Simulation summary

[HISS] CaYC4 [Cmmm], +3% uniaxial strain along [001]: mean atomic volume = 14.8 Å3/atom